With r2SCAN+rVV10, we obtain for an O-vacancy defect near the SiO2/Si(001) interface, structure 2 (1.4 Å into the Si from interface 1, total charge 0, reaction: Si-Si + H2O → Si-OH + H-Si) (remark: one path at one site in one model; may include a change elsewhere in the stack; not checked against measurements) a forward activation energy of 1.27 eV, a reverse energy barrier of 1.33 eV and an E_FS − E_IS of -0.07 eV. Calculations on OH⁻-mediated Si–Si scission of SiH(GeH3)(SiH3)-SiH3 (a cluster representing SiGe) in aqueous medium (3 further explicit waters, etchant at 1 mol/L, associative path) with ωB97M-V/C-PCM//B3LYP-D4 (remark: this method missed its lab check) yield a Gibbs free energy barrier at 25 °C (largest rise from the reactants or any preceding minimum) of 51.0 kJ/mol and a log10 k (Eyring, per bond, k in s⁻¹, 25 °C, 1 M etchant) of 3.9. With HSE06, we obtain for a C vacancy paired with a Si vacancy in 4H-SiC (4H polytype, charge -1, spin 1/2, on the quasi-cubic site of C and the quasi-cubic site of Si, about Cs symmetry, nucleus: Si with 4 C at 1.82 to 1.90 Å, 1.82 Å from the atom with the most spin, mean of 2 alike) (remark: the isotropic part lacks core polarization) a ²⁹Si A-tensor principal component of least magnitude of 30.1 MHz, a ²⁹Si principal hyperfine coupling constant (intermediate in magnitude) of 31.0 MHz and a largest-magnitude principal component of A(²⁹Si) of 32.9 MHz. With PBEsol, we obtain for the band of the O-H stretch of hydrogen-bonded OH bonded to Si (the lower in wavenumber of 2 such; one mode per cell) at the reacting site after the step O-H* + Hf(MeCp)2Me(OMe) → O-Hf(MeCp)2(OMe)* + CH4 on α-cristobalite SiO2(101) surface with 4.9 single silanol groups per nm² (1.6 nm² cell) (remark: not checked against measurements; the product may have lower forms; rough, from few k-points) an I_IR per cell (in-plane, x + y) of 1000 km/mol. Calculations on tetragonal (P42/nmc) ZrO2 with Ti on 6.25% of the cation sites (clamped to the polar phase's (001) plane at -1% biaxial strain, in its own lowest orientation, one quasi-random Zr30Ti2O64 cell) with r2SCAN+rVV10 yield an average Bader charge of Ti of 2.33 e, an average Bader charge of Zr of 2.70 e and an average Bader charge of O of -1.34 e. With RPBE//rev-vdW-DF2, we obtain for the dissociation of adsorbed CHNH into adsorbed CH and NH on Si-terminated hexagonal MoSi2(10-11) (remark: not checked against measurements) a reaction energy with each species adsorbed separately of -0.37 eV. Calculations on the gas-phase reaction Te(NiPr2)2 → Te(NiPr2) + NiPr2 with PBE0-D3(BJ) (remark: not checked against measurements) yield a reaction enthalpy for bond cleavage at 298 K of 152.5 kJ/mol and an entropy of reaction at 298 K and 1 bar of 207 J/(mol K). Calculations on the reaction AlHI2* → AlHI* + I* on Al-terminated Al3Ti(110) with RPBE//rev-vdW-DF2 yield an E_TS − E_IS, with the adsorbed reactant as initial state of 0.24 eV and an E_a,app (from the gas-phase reactant) of -1.28 eV. Calculations on the gas-phase reaction GaMe2(CH2SiMe3) → GaMe2 + CH2SiMe3 with a collision-limit estimate on CCSD(T)//PBE0-D3(BJ) (remark: not checked against measurements) yield a log10(k∞,max/s⁻¹) at 200 °C of -16.7, a log10(k∞,max/s⁻¹) at 300 °C of -10.4 and a log10(k∞,max/s⁻¹) at 400 °C of -5.9. With harmonic transition-state theory on RPBE//rev-vdW-DF2, we obtain for the dissociation step *Al(CH3)F → *AlF + *CH3 on the (321) facet of Mo a log10(k_1/s⁻¹), forward step, T = 200 °C of 12.2, a log10(k_1/s⁻¹), forward step, T = 300 °C of 12.2, a log10(k_1/s⁻¹), forward step, T = 400 °C of 12.3 and a log10 of the reverse rate constant in s⁻¹ at 300 °C, per site at unit coverages of 6.6. Calculations on a freestanding (100)-oriented rutile TiO2 (P42/mnm) film 8 cation layers thick (bare) with LDA on r2SCAN+rVV10 geometries (remark: not checked against measurements) yield a γ_surf (mean of both faces) of 1.08 J m⁻² and an abs(E_vac(top face) − E_vac(bottom face)) of 0.01 eV. Calculations on a vacancy on Zn's site in wurtzite ZnO (P63mc) (charge -2, no free-carrier scattering, 1e20 defects/cm³, averaged over directions) with HSE06 (partly with r2SCAN force constants) + T-matrix and Boltzmann transport (remark: the same calculation in r2SCAN missed its lab check on dopants that give free carriers; the defect's scattering is probably a little low; a lower structure may have been missed; this charge state may not be the stable one; rough, as an atom is too loosely held to be harmonic) yield a 200 K lattice thermal conductivity of 35.4 W m⁻¹ K⁻¹, a 400 K lattice thermal conductivity of 20.5 W m⁻¹ K⁻¹ and a 600 K lattice thermal conductivity of 14.5 W m⁻¹ K⁻¹.